Calculated properties

wurtzite-stannite CdCu2GeS4(010) slab (Pmn21, orthorhombic) by HSE06, as a correction to r2SCAN+rVV10 → ionisation energy by HSE06 5.80 eV, electron affinity by HSE06 at the most stable face 4.08 eV
VCu3Te3Se(11-20) slab (R3m, rhombohedral), against: InP by HSE06, as a correction to r2SCAN+rVV10 → ionisation energy by HSE06 4.58 eV, electron affinity by HSE06 3.52 eV
Bi3AsTe6(0001) slab (R3m, rhombohedral) by HSE06, as a correction to r2SCAN+rVV10 (remark: from the mean of two unlike faces) → ionisation energy by HSE06 4.79 eV, electron affinity by HSE06 4.34 eV
InBiSe(001) slab (Pnma, orthorhombic) by HSE06, as a correction to r2SCAN+rVV10 → ionisation energy by HSE06 5.49 eV, electron affinity by HSE06 at the most stable face 4.47 eV
tetradymite (Bi2Te2S) (R-3m, rhombohedral), (0001)-oriented surface by HSE06, as a correction to r2SCAN+rVV10 → ionisation energy by HSE06 5.36 eV, electron affinity by HSE06 at the most stable face 4.57 eV
PbI2(0001) slab (P-3m1, trigonal) by HSE06, as a correction to r2SCAN+rVV10 → ionisation energy by HSE06 6.40 eV, electron affinity by HSE06 at the most stable face 3.61 eV
Al2ZnO4 spinel(100) slab by HSE06, as a correction to r2SCAN+rVV10 → ionisation energy by HSE06 7.32 eV, electron affinity by HSE06 at the most stable face 1.27 eV
BeCd3Te4(110) slab (I-42m, tetragonal), against: water by HSE06, as a correction to r2SCAN+rVV10 → ionisation energy by HSE06 5.68 eV, electron affinity by HSE06 3.47 eV
Al4CdAs4Se(312) slab (I-4, tetragonal) by HSE06, as a correction to r2SCAN+rVV10 → ionisation energy by HSE06 5.83 eV, electron affinity by HSE06 at the most stable face 3.50 eV
fresnoite-type V3Rb2O8(100) slab by HSE06, as a correction to r2SCAN+rVV10 (remark: a learned potential puts a cut that couldn't be used 0.17 J/m² lower) → ionisation energy by HSE06 6.11 eV, electron affinity by HSE06 at the most stable face 3.19 eV
Rb4TlSbCl12 (P4/mmm), (101) surface by HSE06, as a correction to r2SCAN+rVV10 → ionisation energy by HSE06 6.98 eV, electron affinity by HSE06 5.18 eV
HgSnF6 (R-3), (01-12) surface by HSE06, as a correction to r2SCAN+rVV10 → ionisation energy by HSE06 10.85 eV, electron affinity by HSE06 at the most stable face 6.32 eV
InSiTe3(0001) slab (R-3, rhombohedral) by HSE06, as a correction to r2SCAN+rVV10 → ionisation energy by HSE06 5.71 eV, electron affinity by HSE06 4.38 eV
AlZnPSe(01-18) slab (R3m, rhombohedral) by HSE06, as a correction to r2SCAN+rVV10 → ionisation energy by HSE06 6.26 eV, electron affinity by HSE06 at the most stable face 3.40 eV
SnScNaO4(010) slab (Pmc21, orthorhombic) by HSE06, as a correction to r2SCAN+rVV10 → ionisation energy by HSE06 7.89 eV, electron affinity by HSE06 3.34 eV
NiMgLa2O6(11-20) slab (R-3, rhombohedral) by HSE06, as a correction to r2SCAN+U+rVV10 → ionisation energy by HSE06 7.35 eV, electron affinity by HSE06 at the most stable face 4.65 eV
Lu2Ba3O6(001) slab (I4/mmm, tetragonal) by HSE06, as a correction to r2SCAN → ionisation energy by HSE06 5.17 eV, electron affinity by HSE06 1.30 eV
In2CuAsTe2(001) slab (I-4m2, tetragonal) by HSE06, as a correction to r2SCAN+rVV10 → ionisation energy by HSE06 5.02 eV, electron affinity by HSE06 at the most stable face 4.24 eV
half-Heusler ZrNiSn (F-43m), (110) surface by HSE06, as a correction to r2SCAN+rVV10 → ionisation energy by HSE06 4.50 eV, electron affinity by HSE06 3.91 eV
GaCd2CuTe4(110) slab (I-42m, tetragonal) by HSE06, as a correction to r2SCAN+rVV10 → ionisation energy by HSE06 5.41 eV, electron affinity by HSE06 3.90 eV
Cd2HgSe2S(110) slab (Cmc21, orthorhombic) by HSE06, as a correction to r2SCAN+rVV10 → ionisation energy by HSE06 6.12 eV, electron affinity by HSE06 at the most stable face 4.92 eV
Co2SrF6(10-11) slab (P-31m, trigonal) by HSE06, as a correction to r2SCAN+rVV10 (remark: about 0.9 eV more on a face of like energy) → ionisation energy by HSE06 6.96 eV, electron affinity by HSE06 at the most stable face 1.89 eV
Ga4ZnAs4S(11-20) slab (R3m, rhombohedral) by HSE06, as a correction to r2SCAN+rVV10 → ionisation energy by HSE06 5.24 eV, electron affinity by HSE06 at the most stable face 3.74 eV
Ca2PO3N(010) slab (Pnma, orthorhombic) by HSE06, as a correction to r2SCAN (remark: about 1.6 eV less on a face of like energy) → ionisation energy by HSE06 6.00 eV, electron affinity by HSE06 0.58 eV
NbAcO4(001) slab (I41/a, tetragonal) by HSE06, as a correction to r2SCAN+rVV10 → ionisation energy by HSE06 7.82 eV, electron affinity by HSE06 at the most stable face 1.79 eV
HgCu2SiTe3Se(221) slab (Cm, monoclinic) by HSE06, as a correction to r2SCAN+rVV10 (remark: about 0.4 eV less on a face of like energy; a learned potential puts a cut that couldn't be used 0.07 J/m² lower) → ionisation energy by HSE06 5.29 eV, electron affinity by HSE06 at the most stable face 4.59 eV
delafossite ScAgO2(11-20) slab (R-3m, rhombohedral), against: GaN by HSE06, as a correction to r2SCAN → ionisation energy by HSE06 5.52 eV, electron affinity by HSE06 1.98 eV
InBiO4(11-1) slab (P2/c, monoclinic) by HSE06, as a correction to r2SCAN+rVV10 (remark: about 0.7 eV less on a face of like energy; a learned potential puts a cut that couldn't be used 0.18 J/m² lower) → ionisation energy by HSE06 8.82 eV, electron affinity by HSE06 at the most stable face 7.37 eV
MoSc2O6(10-10) slab (P321, trigonal) by HSE06, as a correction to r2SCAN (remark: a learned potential puts a cut that couldn't be used 0.10 J/m² lower) → ionisation energy by HSE06 9.18 eV, electron affinity by HSE06 5.52 eV
Al6Cd4O12Te(210) slab (I-43m, cubic), against: InP by HSE06, as a correction to r2SCAN+rVV10 → ionisation energy by HSE06 7.58 eV, electron affinity by HSE06 3.66 eV
Ga4SnSb2Te (I-42m), (110) surface by HSE06, as a correction to r2SCAN+rVV10 → ionisation energy by HSE06 4.73 eV, electron affinity by HSE06 at the most stable face 3.72 eV
Na2Mg3F8 (C2/m), (100) surface, atoms: as cut by HSE06, as a correction to r2SCAN+rVV10 → ionisation energy by HSE06 7.19 eV, electron affinity by HSE06 -1.96 eV